ScHfRuCo (space group F-43m), Ir substituting for Co, 1 in 8
functional: BLYP
remark: doubtful
net spin moment of the cell: 1.586 μB

RbC2N2I3 (space group Pmmn), Te substituting for I (1-fold site), 1 in 12
functional: vdW-DF2
net spin moment of the cell: 1.012 μB
largest spin moment on one atom: 0.322 μB